First-principles data

intermetallic Ba3Ag8 [Immm], substitutional Pd on the Ag site (PdAg) (site 3 of 4), 12.5% Pd substitution by r2SCAN meta-GGA => mean density of states in a window of roughly ±0.4 eV centred on E_F 0.353 states/eV per atom
DyAgCu4 [F-43m] by GGA-PBEsol (remark: doubtful: the run may have ended in a false, metastable or unconverged electronic or spin state) => mean density of states in a window of roughly ±0.4 eV centred on E_F 1.405 states/eV per atom, degree of spin polarisation around E_F -66.42 %, maximum atom-resolved spin moment 4.779 μ_B
NbWMoS6 (niobium tungsten molybdenum sulfide) [P3m1], substitutional As on the S site (AsS) (site 1 of 6), 1 out of 24 by GFN1-xTB (tight binding) (remark: doubtful: it relaxed to a cell whose proportions differ from the given one's by over 8%) => mean density of states in a window of roughly ±0.4 eV centred on E_F 0.408 states/eV per atom
Hf4Ti2Al3C3 [C2/c], neutral Al-on-Ti antisite, 24-atom cell by DFT-LDA => mean density of states in a window of roughly ±0.4 eV centred on E_F 0.412 states/eV per atom
intermetallic Fe2Ni9Cu [P4/mmm], neutral H at an interstitial site (H_i), 48-site supercell by r2SCAN meta-GGA => mean density of states in a window of roughly ±0.4 eV centred on E_F 0.686 states/eV per atom, degree of spin polarisation around E_F -59.64 %, total spin moment m_s of the cell 47.33 μ_B, maximum atom-resolved spin moment 3.111 μ_B
intermetallic YAg6Al4 [P-6m2], neutral H at an interstitial site (H_i), 33-site supercell by MS0 => mean density of states in a window of roughly ±0.4 eV centred on E_F 0.289 states/eV per atom
intermetallic Fe6Pt3PdNi2 [P4/mmm], substitutional Cr on the Fe site (CrFe) (site 1 of 3), 16.7% Cr substitution by HSE06 hybrid DFT => mean density of states in a window of roughly ±0.4 eV centred on E_F 0.462 states/eV per atom, degree of spin polarisation around E_F -39.16 %, total spin moment m_s of the cell 21.57 μ_B, maximum atom-resolved spin moment 3.415 μ_B
ordered Si0.5Sn0.5 [I-4m2], substitutional Ge on the Sn site (GeSn) (next to 4 Sn), 20% Ge substitution by rVV10 => mean density of states in a window of roughly ±0.4 eV centred on E_F 0.058 states/eV per atom
Ti3Ir4In [P4/mmm] by r2SCAN+SOC => mean density of states in a window of roughly ±0.4 eV centred on E_F 0.592 states/eV per atom
Ti4In5AgAl6 [Fmmm] by r2SCAN meta-GGA => mean density of states in a window of roughly ±0.4 eV centred on E_F 0.481 states/eV per atom, energy of mixing ΔE_mix (reference states: Ti2Ag3Al3 and Ti2In3Al3, both in space group Pmmm) -51.7 meV per atom
MnFe2B (manganese iron boride) [I-4] by HSE06 hybrid DFT => mean density of states in a window of roughly ±0.4 eV centred on E_F 0.296 states/eV per atom, degree of spin polarisation around E_F -27.56 %, maximum atom-resolved spin moment 3.349 μ_B
magnesium silicide [Pnma] by AM05 => mean density of states in a window of roughly ±0.4 eV centred on E_F 0.231 states/eV per atom
ordered Sn0.4Si0.1Ge0.5 [Cm] by DFT-LDA => mean density of states in a window of roughly ±0.4 eV centred on E_F 0.068 states/eV per atom
HfNbS2Te2 [Cm] by DFT-LDA (remark: doubtful: the average over energy may be far from the value at the Fermi level itself, and can even change the other way) => mean density of states in a window of roughly ±0.4 eV centred on E_F 0.484 states/eV per atom
Ti2V2AlN3 (titanium vanadium aluminum nitride) [P63/mmc] by GGA-PBEsol => mean density of states in a window of roughly ±0.4 eV centred on E_F 0.525 states/eV per atom
Mn5FeGe3 [P63/mcm], neutral Ge vacancy, 36-atom cell by HISS => mean density of states in a window of roughly ±0.4 eV centred on E_F 0.354 states/eV per atom, degree of spin polarisation around E_F -32.89 %, total spin moment m_s of the cell 89.74 μ_B, maximum atom-resolved spin moment 4.162 μ_B